Computed values

silicon vacancy with 3 added hydrogen atoms near the interface of Si2N2O on silicon(001), d_int = 3.5 Å (in Si, from interface #1) / DFT-HSE06 (remark: one site in one model; a broken-symmetry spin state; an unsure charge correction; not checked against measurements) / binding energy (positive if bound) relative to 3 separate atoms of interstitial H 8.4 Å into the Si (Fermi level at the VBM of Si): 6.89 eV / binding energy (positive if bound) relative to 3 separate atoms of interstitial H 8.4 Å into the Si (Fermi level at mid-gap of Si): 7.89 eV